We ran r2SCAN on VRu2Ir (Amm2) and found that its saturation magnetisation μ_0M_s is 0.063 T and its spin polarization at the Fermi level is 2 %. We ran r2SCAN+U+rVV10 on NiI2F2 (Cmmm) and found that its saturation magnetisation μ_0M_s is 0.15 T and its spin polarization at the Fermi level is 84 %. We ran r2SCAN on Sr2Ni5Cu12 (R-3m) and found that its saturation magnetisation μ_0M_s is 0.046 T and its spin polarization at the Fermi level is -9 %. We ran r2SCAN+U on Cs2PuO2F4 (C2/m) and found that its saturation magnetisation μ_0M_s is 0.13 T.